Simulation summary

With LDA, we obtain for a (111)-oriented surface of NiSi2 in Fm-3m (15.6 Å film) (remark: doubtful: it includes the strain energy of another functional's geometry) an E_surf of 1.3 J m⁻².

With TPSS, we obtain for the (110) surface of Pb2SSe in P4/mmm (9.0 Å film) (remark: doubtful: it includes the strain energy of another functional's geometry) an E_surf of 0.2 J m⁻².

With WC, we obtain for a (11-20)-oriented surface of Ga2NP in P3m1 (3.5 Å film) (remark: doubtful: it includes the strain energy of another functional's geometry) an E_surf of 0.5 J m⁻².

With MACE-MPA-0 (machine-learned potential), we obtain for a (11-20)-oriented surface of InGaZnO4 in R3m (6.6 Å film) an E_surf of 1.0 J m⁻².

Calculations on a (11-20)-oriented surface of CaHCl in P63/mmc (5.8 Å film) with PET-MAD-S 1.6 (machine-learned potential) yield an E_surf of 0.7 J m⁻².

Calculations on the (001) surface of TaW2 in Fmmm (13.5 Å film) with PET-MAD-S 1.6 (machine-learned potential) yield an E_surf of 3.5 J m⁻².

Calculations on the (110) surface of rock-salt PbSe in Fm-3m (8.6 Å film) with r2SCAN+SOC (remark: doubtful: it includes the strain energy of another functional's geometry) yield an E_surf of 0.3 J m⁻².

With GGA-PBEsol, we obtain for the (11-20) surface of CsNiCl3 in P63/mmc (14.2 Å film) an E_surf of 0.2 J m⁻².